Computed values

Formula, System, Theory, Remark, Nuclear quadrupole coupling constant C_Q of ¹⁷O [MHz]
a-InGaZnO₄, "O atom (bonded to 2 In, 1 Ga and 1 Zn; to 1 In, 1 Ga and 1 Zn without the defect; 2.45 Å from the defect) at an O vacancy (charge +2; the missing O was bonded to 3 In and 1 Zn; nearest metals In at 2.2 Å, In at 2.4 Å, Zn at 2.5 Å, In at 2.5 Å and Zn at 3.1 Å)", LAK on r²SCAN geometries, such values missed their lab check; a learned potential made the glass, -2.16